ordered W0.5Mo0.5SeTe (P3m1) (+2.25% shear strain between [11-20] and [0001]) was studied in PBE+D3(BJ) (remark: doubtful: the differences between the cells may be largely numerical noise or rounding), where its m_e* equals 0.47 m0. Within rev-vdW-DF2, SnSi5Ge6 (Cm) (+1% uniaxial strain along [010]) is found to have a m_e* of 0.28 m0. Within AM05, a sheet of In2Sb2S3Te2Se is found to have a m_e* of 0.54 m0. Within r2SCAN, ordered ZnS0.6Se0.2Te0.2 (Imm2) (-1.5% biaxial strain in the (001) plane, other dimensions held) is found to have a m_e* of 0.17 m0.